{"formula": "GaN", "case": "lithium–manganese defect pair (Li_Ga–Mn_Ga), charge +1, spin 1/2, about Cs symmetry, nucleus: Mn with 4 N at 1.72 to 1.83 Å, part of the defect and with the most spin", "xc": "DFT-HSE06", "remark": "not checked against measurements; the ground state is unsure; may not be the lowest state of this charge; may be spin-contaminated", "⁵⁵Mn NQCC (eQV_zz/h) [MHz]": 14.5, "asymmetry of the EFG tensor": 0.74}